According to r2SCAN-D4/SMD//B3LYP-D4, Si–O bond scission by H$_{2}$F$_{3}$⁻(aq) in the As-doped oxide cluster model Si(OH)$_{3}$-OAs(OH)$_{2}$ (explicit solvation by 3 further H2O, 1 mol dm⁻³ etchant, by an associative mechanism) (remark: this method missed its lab check; the change with temperature is unreliable) has a log10(k$_{Eyring}$/s⁻¹) per bond at 80 °C with 1 mol/L etchant of 5.1.

According to ωB97M-V/C-PCM//B3LYP-D4, the aqueous oxidation of the Si-Si bond of Si(OH)3-SiH(SiH3)2 (a cluster model of silicon) by peracetic acid (3 further explicit waters, etchant at 1 mol/L, multistep oxidation) (remark: this method missed its lab check; the change with temperature is unreliable) has a log10(k$_{Eyring}$/s⁻¹) per bond at 80 °C with 1 mol/L etchant of -0.1.